1. Ti_6 on TiN(111):O, with O in all sites of the next N layer, minimum-energy configuration found, non-reacted with the surface: PBEsol (remark: the same calculation in r2SCAN+rVV10 missed its lab check; rests on an intact structure that is metastable against reacting with the surface; its magnetic state differs between methods; an idealized termination) energy to detach one atom as an isolated adatom -0.89 eV, energy to split into adsorbed clusters of 4 and 2 atoms -1.06 eV
2. 6-atom magnesium cluster on the (111) surface of silicon, each top Si atom capped by one H, minimum-energy configuration found, non-reacted with the surface: rev-vdW-DF2 (remark: the same calculation in r2SCAN+rVV10 missed its lab check; a larger cell may hold a lower, longer shape; rests on an intact structure that is metastable against reacting with the surface) energy to detach one atom as an isolated adatom 0.53 eV, energy to split into adsorbed clusters of 4 and 2 atoms 0.75 eV
3. 4-atom Ti nucleus on a substrate-free MoS2 monolayer with one S vacancy for every 16 top S sites, minimum-energy configuration found, non-reacted with the surface: r2SCAN+rVV10 (remark: this method missed its lab check; each separated part has a vacancy of its own; rests on an intact structure that is metastable against reacting with the surface; the program warned about an electronic state; the flat form isn't level) energy to detach one atom as an isolated adatom -1.22 eV